{"formula": "amorphous Al2O3 with fluorine, reconstructed", "case": "recoil ejection of AlF from the surface, T = 0 K, supercell area 1.11 nm², one trajectory following a 18.28 eV outward normal recoil of the whole AlF species, with its Al atom 1.40 Å deeper than the topmost atom and 3 Al–O bonds to the surface", "xc": "r²SCAN molecular dynamics", "remark": "a learned potential made the glass", "mag. moment on the AlF (atomic spheres, 6.18 fs) [μB]": 0.00, "mag. moment on the AlF (atomic spheres, 12.52 fs) [μB]": 0.00, "mag. moment on the AlF (atomic spheres, 19.33 fs) [μB]": 0.00, "mag. moment on the AlF (atomic spheres, 28.59 fs) [μB]": 0.16, "mag. moment on the AlF (atomic spheres, 38.4 fs) [μB]": 0.32, "mag. moment on the AlF (atomic spheres, 49.38 fs) [μB]": 0.29}